Computed values

* trigonal HY (P-3m1, #164): DFT (PBEsol) total magnetic moment per atom 0.00 μ_B/atom
* tetragonal ISeTl3 (I4mm, #107): r2SCAN+rVV10 total magnetic moment per atom 0.00 μ_B/atom
* rhombohedral INSr2 (R-3m, #166): r2SCAN+rVV10 total magnetic moment per atom 0.00 μ_B/atom
* rhombohedral EuN2Ta (R-3m, #166): r2SCAN meta-GGA (remark: the magnetic order is undecided) total magnetic moment per atom 0.00 μ_B/atom
* orthorhombic FIO3Pb (Pca2_1, #29): r2SCAN+rVV10 total magnetic moment per atom 0.00 μ_B/atom
* TaAs2S2 (P3m1): r2SCAN+D3 total magnetic moment per atom 0.00 μ_B/atom
* LaRu2GeSi (I4mm): r2SCAN meta-GGA total magnetic moment per atom 0.00 μ_B/atom
* tetragonal In5LiTe8 (P-42m, #111): r2SCAN+rVV10 total magnetic moment per atom 0.00 μ_B/atom
* K2(ClF4)(HF2) (C2/m): HSE06 hybrid DFT total magnetic moment per atom 0.00 μ_B/atom
* rhombohedral B2Ru (R-3m, #166): r2SCAN meta-GGA total magnetic moment per atom 0.00 μ_B/atom
* ReGa3 (Pnma): r2SCAN meta-GGA total magnetic moment per atom 0.00 μ_B/atom
* cubic F7GaPb2 (Fm-3m, #225): r2SCAN meta-GGA total magnetic moment per atom 0.00 μ_B/atom
* tetragonal Li2PbSn (I4/mmm, #139): r2SCAN meta-GGA total magnetic moment per atom 0.00 μ_B/atom
* tetragonal BeO7Si2Zn2 (P-42_1m, #113): r2SCAN meta-GGA total magnetic moment per atom 0.00 μ_B/atom
* tetragonal Ba2Ge2O8Zr (P4bm, #100): r2SCAN meta-GGA total magnetic moment per atom 0.00 μ_B/atom
* orthorhombic AsCdPSn (I2_12_12_1, #24): r2SCAN+rVV10 total magnetic moment per atom 0.00 μ_B/atom